compound  system  functional  remark  result
α-cristobalite SiO2(101) with 4.9 single silanols per nm²  etch step (*O)Si(OH)3 + H2O(g) + NH3(g) → *OH + NH3(g) + Si(OH)4(g) (H2O breaking the last Si-O back bond, with NH3 as the proton's relay; once the site has reacted with 2 H2O), 1.63 nm² cell  r²SCAN+rVV10  not checked against measurements  pre-reaction coadsorption energy of the two molecules (negative values indicate binding) -1.34 eV; E_rxn (non-interacting products minus non-interacting reactants) 0.69 eV; relative energy of the adsorbed product state (separated reactants = 0) -1.06 eV; total desorption energy of the two gaseous products 1.75 eV
(0001)-oriented β-Si3N4 covered by OH and NH species at respective areal densities of 6.0 and 6.0 per nm²  etch step (*N)2(*NH)SiF + HF(g) + NH3(g) → (*N)(*NH)SiF2 + *NH + NH3(g) (HF breaking the Si-N back bond (to *N), with NH3 as the proton's relay), lateral cell size: 1.50 nm²  HSE06-D3(BJ)//r²SCAN+rVV10 with a ωB97M-V cluster correction  not checked against measurements; the surface is metastable, as it has a lower form  pre-reaction coadsorption energy of the two molecules (negative values indicate binding) -1.22 eV; E_rxn (non-interacting products minus non-interacting reactants) 0.00 eV; relative energy of the adsorbed product state (separated reactants = 0) -0.39 eV